* corundum-type In2O3 (R-3c), +1.5% biaxial strain in the (11-20) plane: r2SCAN strain normal to the (11-20) plane -1.398 %